{"compound": "monoclinic intermetallic Co2Pt2Cu3", "space_group": "C2/m", "method": "vdW-DF", "density of states within about 0.2 eV of the Fermi level [states/eV per atom]": 1.051, "spin polarisation near the Fermi level [%]": -66.15, "largest spin moment on one atom [μB]": 1.691}
{"compound": "Pd4SnSb", "space_group": "P4mm", "method": "HSE", "density of states within about 0.2 eV of the Fermi level [states/eV per atom]": 0.339}
{"compound": "Cu3S2Se", "space_group": "R3m", "method": "N12", "density of states within about 0.2 eV of the Fermi level [states/eV per atom]": 0.810, "shear modulus (Hill average) [GPa]": 14.73, "Young's modulus (Hill average) [GPa]": 41.74, "elastic constant C11 [GPa]": 94.86, "elastic constant C12 [GPa]": 73.34, "elastic constant C13 [GPa]": 71.29}
{"compound": "Pt3AuZn4", "space_group": "P4/mmm", "system": "+0.5% uniaxial strain along [100]", "method": "GGA-PBEsol", "density of states within about 0.2 eV of the Fermi level [states/eV per atom]": 0.244, "energy relative to the unstrained cell [meV/atom]": 0.120, "uniaxial stress, positive in tension [GPa]": 0.684}
{"compound": "MnNi2Ga", "space_group": "P4/mmm", "method": "GGA-PBEsol", "density of states within about 0.2 eV of the Fermi level [states/eV per atom]": 0.500, "mean Fermi velocity [10⁵ m/s]": 3.442, "spin polarisation near the Fermi level [%]": -39.22, "largest spin moment on one atom [μB]": 3.300, "magnetocrystalline anisotropy (positive for an easy axis) [meV/atom]": -0.022, "magnetocrystalline anisotropy per volume (positive for an easy axis) [MJ/m³]": -0.297, "lab value": "MnNi2Ga (martensite): magnetic anisotropy constant 0.117 MJ/m³; MnNi2Ga (tetragonal martensite): ordered moment 2.83 μB (for Mn, extrapolated to 0 K by fit, polarised neutron scattering)"}
{"compound": "trigonal Mo1 S2 Se2 Ti1", "space_group": "P3m1", "method": "r²SCAN+rVV10", "density of states within about 0.2 eV of the Fermi level [states/eV per atom]": 0.251}
{"compound": "hexagonal intermetallic ScNiGa", "space_group": "P-62m", "system": "-3% axial strain in the [1-100] direction", "method": "GGA-PBEsol", "remark": "doubtful", "density of states within about 0.2 eV of the Fermi level [states/eV per atom]": 0.690, "energy relative to the unstrained cell [meV/atom]": 5.231}
{"compound": "tetragonal intermetallic Ti2WAl", "space_group": "P4/mmm", "method": "SCAN", "density of states within about 0.2 eV of the Fermi level [states/eV per atom]": 0.548, "mean Fermi velocity [10⁵ m/s]": 4.143}
{"compound": "L10 FeNi", "space_group": "P4/mmm", "system": "+2.4% uniaxial strain along [001]", "method": "PBEsol+SOC", "density of states within about 0.2 eV of the Fermi level [states/eV per atom]": 0.652, "largest spin moment on one atom [μB]": 2.532, "largest orbital moment on one atom, in size [μB]": 0.051, "lab value": "unstrained Fe0.5Ni0.5 (alloy, Fm-3m): ordered moment 2.6 μB (for Fe, neutron diffraction and magnetometry)"}
{"compound": "orthorhombic intermetallic CoPtCuAl3", "space_group": "Pmm2", "method": "GGA-PBEsol", "density of states within about 0.2 eV of the Fermi level [states/eV per atom]": 0.896, "spin polarisation near the Fermi level [%]": -60.77, "largest spin moment on one atom [μB]": 1.364}
{"compound": "trigonal intermetallic Ni2PtAl3", "space_group": "P3m1", "method": "GGA-PBEsol", "density of states within about 0.2 eV of the Fermi level [states/eV per atom]": 0.500, "shear modulus (Hill average) [GPa]": 64.86, "Young's modulus (Hill average) [GPa]": 170.8, "elastic constant C11 [GPa]": 229.7, "elastic constant C12 [GPa]": 124.1, "elastic constant C13 [GPa]": 91.54}
{"compound": "tetragonal intermetallic LuZrInAl", "space_group": "P4mm", "method": "r²SCAN", "density of states within about 0.2 eV of the Fermi level [states/eV per atom]": 0.894, "mean Fermi velocity [10⁵ m/s]": 3.252}
{"compound": "tetragonal intermetallic MoZn", "space_group": "I4/mmm", "system": "(100) in-plane biaxial strain of +1%", "method": "GGA-PBEsol", "density of states within about 0.2 eV of the Fermi level [states/eV per atom]": 0.384, "energy relative to the unstrained cell [meV/atom]": 2.874, "mean in-plane stress, positive in tension [GPa]": 3.131}
{"compound": "Sr2Au2InGa5", "space_group": "C2", "system": "on the lattice of Sr2Zn2InGa5", "method": "r²SCAN", "density of states within about 0.2 eV of the Fermi level [states/eV per atom]": 0.357}
{"compound": "tetragonal Co2 Cr2 Ga1 Ir2 Si1", "space_group": "P-4m2", "method": "GGA-PBEsol", "density of states within about 0.2 eV of the Fermi level [states/eV per atom]": 0.559, "spin polarisation near the Fermi level [%]": 98.07, "largest spin moment on one atom [μB]": 2.381, "orbital moment of the most magnetic element [μB]": 0.038, "shear modulus (Hill average) [GPa]": 75.91, "Young's modulus (Hill average) [GPa]": 206.6}
{"compound": "tetragonal intermetallic Mn3Fe3Pt2Ni2", "space_group": "P4mm", "method": "GAM", "density of states within about 0.2 eV of the Fermi level [states/eV per atom]": 0.653, "spin polarisation near the Fermi level [%]": -40.64, "largest spin moment on one atom [μB]": 3.805}